r2SCAN run on Y4Fe3CoB4 (P-4m2) finished: V/N = 16 Å^3/atom
r2SCAN run on La2Er2Mg2InAl (Fmm2) finished: shear modulus = 20 GPa, Young's modulus of elasticity = 52 GPa